Calculated properties

* hexagonal Hf2Zr3Sb3 (hafnium zirconium antimonide) (space group P6_3/mcm), neutral native antimony interstitial (Sb_i), 32-atom cell, from the pure elements: HSE06 hybrid DFT (remark: doubtful: it includes the strain energy of another functional's geometry) E_f -1.56 eV